DFT results

Calculations on the Σ57 (558)[1-10] symmetric tilt grain boundary in bcc Mo with r²SCAN yield a shortest Mo-Mo distance of 2.43 Å.
Calculations on the (338)[1-10] symmetric tilt grain boundary in C11b MoSi2 with r²SCAN yield a shortest Mo-Mo distance of 2.49 Å, a shortest Mo-Si distance of 2.31 Å and a shortest Si-Si distance of 2.26 Å.